We ran rMS-RPBEl on a Ga atom occupying a Sb lattice site ($\mathrm{Ga_{Sb}}$) in hexagonal Au$_2$Sb (P6$_3$/mmc, hexagonal) (1-in-8 replacement) (remark: doubtful: it includes the strain energy of another functional's geometry) and found that its substitution energy is -0.3 eV. When a neutral In-on-Ga antisite ($\mathrm{In_{Ga}}$) in tetragonal GaIn$_2$Zr (P4/mmm, tetragonal) (32-atom simulation cell) is calculated with r²SCAN, the mean outward shift of the defect site's first shell of neighbours is 0.042 Å and the largest shift of a host atom is 0.088 Å. When a Ba atom occupying a La lattice site ($\mathrm{Ba_{La}}$) in orthorhombic GaLa$_2$Pt$_3$Si$_4$ (C222, orthorhombic) (1-in-6 replacement) is calculated with r²SCAN, the lattice constant a is 6.092 Å, the lattice constant b is 6.102 Å, the lattice constant c is 10.02 Å, the mean distance from the doped site to its 16 nearest neighbours is 3.328 Å and the change in volume per atom is 1.218 %. We ran GGA-PBEsol on the (010) face of monoclinic O$_3$TiV (P2$_1$/m, monoclinic) (d$_{slab}$ = 10.1 Å) (remark: doubtful: the cell isn't fully relaxed) and found that its surface energy is 1.5 J/m². When monoclinic Ag$_3$S$_3$Te (P2$_1$/m, monoclinic) is calculated with r²SCAN+SOC, the density of states within about 0.4 eV of the Fermi level is 0.221 states/eV per atom. When a Hf atom occupying a vanadium lattice site ($\mathrm{Hf_{V}}$) in cubic TiV$_4$W (F$\bar{4}$3m, cubic) (1-in-16 replacement) is calculated with r²SCAN, the lattice constant a is 7.062 Å, the mean distance from the doped site to its 6 nearest neighbours is 2.616 Å and the change in volume per atom is 2.367 %. When an As atom occupying a Se lattice site ($\mathrm{As_{Se}}$) (site 1 of 2) in trigonal Mo$_2$Se$_2$Te$_4$V (P3m1, trigonal) (1-in-8 replacement) is calculated with r²SCAN+rVV10, the lattice constant a is 3.516 Å, the lattice constant c is 20.90 Å, the mean distance from the doped site to its 3 nearest neighbours is 2.472 Å and the change in volume per atom is 0.676 %. We ran GGA-PBEsol on Rb6Tl3As2P (C2) and found that its bulk modulus is 16 GPa. We ran r²SCAN on a Re atom occupying a Zr lattice site ($\mathrm{Re_{Zr}}$) in ferroelectric orthorhombic O$_2$Zr (1-in-8 replacement) and found that its net spin moment of the cell is 3 μB. We ran r²SCAN on cubic AsMn$_2$V (Fm$\bar{3}$m, cubic) and found that its energy of formation is -0.1 eV per atom. When HfInSe2 (R3m) is calculated with MS0 (remark: doubtful: it includes the strain energy of another functional's geometry), the energy of formation is -0.9 eV per atom. When In3Ga4AlN8 (R3m) is calculated with HSE, the calculated widest gap near the Fermi level is 1.353 eV and the calculated gap between filled and empty levels is 1.353 eV. We ran r²SCAN+rVV10 on trigonal BeHgMgS$_3$ (P3m1, trigonal) and found that its calculated smallest direct gap is 1.643 eV. We ran r²SCAN on tetragonal Al$_2$GaNi$_9$ (P4/mmm, tetragonal) and found that its lattice constant a is 3.530 Å, its lattice constant c is 10.59 Å, its density is 8.202 g/cm³, its mean distance to the nearest neighbour is 2.493 Å and its mean distance from Ga to its 12 nearest neighbours is 2.500 Å. We ran r²SCAN on Ga substituting for Cd in Cs3CdBr5 (I4/mcm) (1 in 4) and found that its net spin moment of the cell is 1 μB and its largest spin moment on one atom is 0.322 μB. When Al substituting for Sn (site 4 of 4) in Sn4S6SeTe (P3m1) (1 in 16) is calculated with optB88-vdW (remark: doubtful: it includes the strain energy of another functional's geometry), the substitution energy is -1.4 eV.